Calculated properties

tetragonal Hf3Te2 (I4/mmm, no. 139), substitutional copper impurity at the hafnium site (13-fold site), 1 in 15 by vdW-DF3-opt2 → electronic DOS in a window of about ±0.4 eV centered on the Fermi energy 0.619 states/eV per atom
Na5HCl4 (I4/mmm), neutral F interstitial, 30-atom cell, from the pure elements by r²SCAN → ΔEf -0.52 eV
monoclinic SrGe2O5 (C2/c, no. 15), substitutional indium impurity at the germanium site (6-fold site), 1 in 8 by SevenNet-0 (machine-learned potential) → substitution energy E_sub 1.25 eV
monoclinic Cd2Zn3Hg3S2Te6 (C2, no. 5) by PBEsol+D3 (remark: doubtful: it includes the strain energy of another functional's geometry) → mixing energy relative to CdHg3STe3 and CdZn3STe3 in the Pmm2 structure -1.824 meV per atom
monoclinic SrAu2Sn2 (P21/m, no. 11), (010) facet, 4.6 Å film by HSEsol → computed E_gap 0.00 eV
tetragonal Co4Ga3Al (P4/mmm, no. 123), (110) facet, 8.0 Å film by GGA-PBEsol → ⟨dNN⟩ 2.413 Å, film thickness measured between the outermost atomic centers 6.405 Å, min. internuclear distance 2.364 Å
RaBe2P2 (I4/mmm), (100) surface, 9.4 Å film by HISS → computed E_gap 0.89 eV
AuNi5Se8 (F-43m), neutral Se vacancy (next to 4 Ni), 28-atom cell, from the pure elements by GGA-PBEsol → ΔEf 1.75 eV
Ti2Pd5Cu (I4/mmm) by GGA-PBEsol → electronic DOS in a window of about ±0.4 eV centered on the Fermi energy 1.101 states/eV per atom, spin polarisation near the Fermi level 26.85 %, highest spin magnetic moment among all atomic sites 0.357 Bohr magnetons
hexagonal Pt2Zn4AlSi (P-6m2, no. 187), (11-20) facet, 6.3 Å film by GGA-PBEsol → electronic DOS in a window of about ±0.2 eV centered on the Fermi energy 0.339 states/eV per atom
orthorhombic Ag2La4HgSn (Pmmm, no. 47), substitutional lead impurity at the tin site, 1 in 4 by r²SCAN → unit cell dimension a 3.810 Å, b 7.753 Å, unit cell dimension c 7.889 Å, ⟨d⟩ from the doped site to its 14 NNs 3.612 Å, relative variation of the volume per atom 0.301 %
monoclinic GeSi5 (P2/c, no. 13), (001) facet, 12.3 Å film, hydrogen-capped by r²SCAN → computed minimum vertical band gap 1.347 eV
tetragonal MgMnGe (P4/nmm, no. 129), (100) facet, 3.8 Å film by r2SCAN+rVV10 → computed E_gap 0.00 eV
Mg2PdGa3 (P63/mmc) by PET-OMat-S (machine-learned potential) → incompressibility 70 GPa
tetragonal Ba2Sr2Zn (I4/mmm, no. 139) by GGA-PBEsol → electronic DOS in a window of about ±0.4 eV centered on the Fermi energy 1.177 states/eV per atom, Voigt–Reuss–Hill shear modulus 9.55 GPa, isotropic Young's modulus in the Voigt–Reuss–Hill (VRH) scheme 23.50 GPa, c11 32.28 GPa, c12 4.62 GPa, c13 9.30 GPa
monoclinic BeZnTe2 (Cm, no. 8), (010) facet, 6.2 Å film by r²SCAN → surface energy 0.38 J/m²
Ca3RhSn3 (C2/m), (110) surface, 8.4 Å film by rVV10 → work function 2.81 eV
rhombohedral NiSnSb (R-3m, no. 166), substitutional lead impurity at the antimony site, 1 in 8 by GGA-PBEsol → electronic DOS in a window of about ±0.4 eV centered on the Fermi energy 0.526 states/eV per atom
triclinic HfNb4WC4 (P-1, no. 2), neutral carbon vacancy (next to 2 Hf, 3 Nb and 1 W), 30-atom cell by r²SCAN → mean outward relaxation of the nearest neighbours around the defect 0.032 Å, largest displacement of a host atom 0.105 Å
Ca4LaSe5 (I4/mmm), (100) surface, 8.3 Å film by HISS → computed E_gap 0.00 eV
monoclinic Mg2SiGeO6 (C2/m, no. 12) by LDA → cell volume per atom 8.5 A^3/atom
monoclinic BaSr3Mg2Si4O14 (Cm, no. 8) by rigid-ion Morse (force field) → Voigt–Reuss–Hill shear modulus 34.13 GPa, isotropic Young's modulus in the Voigt–Reuss–Hill (VRH) scheme 88.32 GPa, Γ-point frequency of the computational cell's topmost phonon branch 960.1 cm^-1, mixing energy relative to Ba2MgSi2O7 and Sr2MgSi2O7 in the P-421m structure -1.123 meV per atom, polycrystalline Poisson's ratio ν (Hill average) 0.294, polycrystalline longitudinal elastic wave velocity vl 5.646 km s⁻¹
tetragonal YPt5Al2 (I4/mmm, no. 139) by GGA-PBEsol → ΔHf -1.07 eV atom⁻¹
tetragonal Y2Pt3CuGe4 (P-4m2, no. 115), neutral yttrium vacancy, 30-atom cell, from the pure elements by mBEEF (remark: doubtful: it includes the strain energy of another functional's geometry) → ΔEf 4.42 eV